Calculated properties

Ti₂TaMo₃ (Cmmm), -1% uniaxial strain along [100] by r2SCAN -> N(E) within ~0.2 eV of EF 1.466 states/eV per atom, E(ε) − E(0) 0.408 meV atom⁻¹, applied uniaxial stress (σ > 0 for tension) -0.724 GPa
BSe (Fm3̄m) by rev-vdW-DF2 -> N(E) within ~0.2 eV of EF 0.267 states/eV per atom, ⟨vF⟩ 14.35 10⁵ m/s, structural energy difference relative to the R3̄m form 1045 meV atom⁻¹
HfMo₃C₂N₂ (P3̄m1) by optB88-vdW -> N(E) within ~0.2 eV of EF 0.252 states/eV per atom
Ti₂S (P3̄m1), on the lattice of Zr2S by r2SCAN+SOC -> N(E) within ~0.2 eV of EF 0.623 states/eV per atom